Simulation summary

[DFT (LDA)] CaSO4 (P6422), Y substituting for Ca, 1 in 6 (remark: doubtful: the moment doesn't fit the electron count, so bands are partly filled on this k-mesh): total spin moment per cell = 0.891 μB, maximum atom-resolved spin moment = 0.772 μB
[BEEF-vdW] Ga5In3Se7Te (P3m1), neutral gallium-site vacancy (site 1 of 5), 48-atom supercell, referenced to the pure elements (remark: doubtful: it includes the strain energy of another functional's geometry): ΔEf = 2.64 eV
[SevenNet-l3i5 (machine-learned potential)] HfTa7C8 (P2/m), neutral Hf-on-Ta antisite (site 2 of 5), 32-atom cell, from the pure elements: ΔEf = -1.11 eV
[DFT-r2SCAN] WPt12 (Im-3), (001) surface, 3.7 Å film: work function = 5.36 eV